According to PBEsol ΔSCF on r²SCAN+rVV10 geometries, an N atom (in C2H6N; bonded to 2 C, and to Ti of the surface) of the adsorbed product of the step SiH(NMe2)3 → SiH(NMe2)2* + NMe2* on clean (100) surface of TiN (coverage 0.86 × 10¹⁴ cm⁻²) (remark: not checked against measurements; the program warned about the relaxation's electronic state; the product may have lower forms) has an EB(N 1s) + Φ(adsorbate-free surface) − EB(N 1s, N bonded to 2 C and Si in gas-phase SiH(NMe2)3) of -3.12 eV.